pristine β-Si3N4(0001), surface Si atom (bonded to 3 N and H; 0.4 Å below the adsorbate-free surface's top heavy atom) beside intact adsorbed Sn(NMe2)4, surface coverage 0.67 nm⁻² / HSE06 ΔSCF on r²SCAN+rVV10 geometries (remark: its lab check passed, but had no case like this; the surface is metastable, as it has a lower form) / Si 2p3/2 binding energy (referenced to the vacuum level of the adsorbate-free surface, calibrated to one measured line) 106.78 eV / silicon 2p3/2 core-electron binding energy shift (ΔCEBE) from the same level in the substrate -0.04 eV
Si(100)-2×1 surface saturated with H–Si–Si–OH dimers, all oriented the same way within a row, surface Si atom (bonded to 2 Si, and to N and Co of the adsorbate; 1.5 Å below the adsorbate-free surface's top heavy atom) beside reacted Co(CO)3(NO) (turned into C3HCoNO4 (with H from the slab, on Si)), surface coverage 0.85 nm⁻² / r²SCAN ΔSCF on r²SCAN+rVV10 geometries (remark: its lab check passed, but had no case like this; the surface is metastable, as it has a lower form; other products may be lower) / Si 2p3/2 binding energy (referenced to the vacuum level of the adsorbate-free surface, calibrated to one measured line) 104.47 eV / silicon 2p3/2 core-electron binding energy shift (ΔCEBE) from the same level in the substrate 0.90 eV / initial-state term of ΔEB(Si 2p3/2) relative to the substrate line 0.66 eV / Si 2p3/2 core-level shift from the substrate line (final-state part only) 0.24 eV
a-HfO2 with OH coverage of 6.7 nm⁻², Si atom (in Br3Si; bonded to 3 Br, and to O of the surface) of reacted SiBr4 (split into Br3Si (on O) and Br (on Hf)), surface coverage 0.84 nm⁻² / PBEsol ΔSCF on r²SCAN+rVV10 geometries (remark: its lab check passed, but had no case like this; one small patch, and a learned potential made the glass; other products may be lower) / Si 2p3/2 binding energy (referenced to the vacuum level of the adsorbate-free surface, calibrated to one measured line) 107.03 eV
bare Cu(111), Si atom (in C3H9Si; bonded to 3 C, and to 3 Cu of the surface) of the adsorbed product of the step SiHMe3 → SiMe3* + H*, coverage 1.14 per nm² / r²SCAN ΔSCF on r²SCAN+rVV10 geometries (remark: its lab check passed, but had no case like this; the product may have lower forms) / Si 2p3/2 binding energy (referenced to the Fermi level, calibrated to one measured line) 99.51 eV
(100)-oriented Si0.5Ge0.5 in the 2×1 dimer reconstruction with one chemisorbed H at every dimer atom, Si atom (in Cl3Si; bonded to 3 Cl, and to Si of the surface) of the adsorbed product of the step Si-H* + SiCl4 → Si-SiCl3* + HCl, surface coverage 0.82 nm⁻² / PBEsol ΔSCF on r²SCAN+rVV10 geometries (remark: its lab check passed, but had no case like this; one random arrangement of the alloy; the product may have lower forms) / Si 2p3/2 binding energy (referenced to the vacuum level of the adsorbate-free surface, calibrated to one measured line) 106.80 eV / silicon 2p3/2 core-electron binding energy shift (ΔCEBE) from the same level in the substrate 2.72 eV
a-SiO2 terminated by OSi(CH3)3 (2.1 nm⁻²) and OH (2.1 nm⁻²), surface Si atom (bonded to O and 2 C, and to O of the adsorbate; 1.8 Å below the adsorbate-free surface's top heavy atom) beside reacted MeCHO (turned into C3H7O (with CH3 from the slab, on Si)), surface coverage 0.69 nm⁻² / HSE06 ΔSCF on r²SCAN+rVV10 geometries (remark: its lab check passed, but had no case like this; one small patch, and a learned potential made the glass; the surface is metastable, as it has a lower form; other products may be lower) / Si 2p3/2 binding energy (referenced to the vacuum level of the adsorbate-free surface, calibrated to one measured line) 106.20 eV / silicon 2p3/2 core-electron binding energy shift (ΔCEBE) from the same level in the substrate -2.22 eV
adsorbate-free (111) surface of CoSi2 with Si/Co/Si as its top three atomic layers, Si atom (bonded to 4 I, and to Si of the surface) of intact adsorbed SiI4, surface coverage 0.91 nm⁻² / RPBE ΔSCF on r²SCAN+rVV10 geometries (remark: its lab check passed, but had no case like this; at best metastable, as a reacted form is lower) / Si 2p3/2 binding energy (referenced to the Fermi level, calibrated to one measured line) 100.83 eV / silicon 2p3/2 core-electron binding energy shift (ΔCEBE) from the same level in the substrate 1.33 eV